DFT results

Formula  Method  Remark  ΔEr (each adsorbed species calculated separately) [eV]
the reaction CH2CHCH2* → CH2CHCH* + H* on Ru(0001)  optB88-vdW//rev-vdW-DF2  not checked against measurements  -0.25